DFT results

When the surface reaction cyclo[CCCHCHCHCH](a) → CCHCHCHCHC(a) on the Ir(111) facet is calculated with r2SCAN+rVV10//rev-vdW-DF2 (remark: not checked against measurements), the ΔE_rxn (species adsorbed separately) is -0.85 eV.